Within rVV10, a sheet of ScSbSe2Te (Cm) (3 layers) (remark: doubtful) is found to have a workfunction of 4.66 eV.

Within r²SCAN, VO2 (Imma) is found to have a total spin moment ms of the cell of 8 μ_B and a maximum atom-resolved spin moment of 0.959 μ_B.

a (110)-oriented Mo2NbTi surface (Fm-3m) (8.9 Å film) was studied in MS-PBEl (remark: doubtful: it includes the strain energy of another functional's geometry), where its surface energy equals 2.44 J/m².

Within LDA, a film with its surfaces parallel to the (11-20) planes of In3Te2 (about 9 Å thick, with Al for the outermost In) is found to have a workfunction of 4.40 eV.